amorphous ternary oxide containing gallium and zinc in a mole ratio of 5 to 1, O atom (bonded to 2 Ga and 1 Zn; 3.71 Å from the defect) at interstitial H (charge -1; as H on metal; nearest metals Ga at 1.7 Å, Ga at 1.9 Å, Ga at 2.7 Å, Ga at 3.3 Å and Ga at 3.4 Å) by LAK on r²SCAN geometries (remark: such values missed their lab check; a learned potential made the glass; usually not the lowest form at this charge) => C_Q(¹⁷O) 5.38 MHz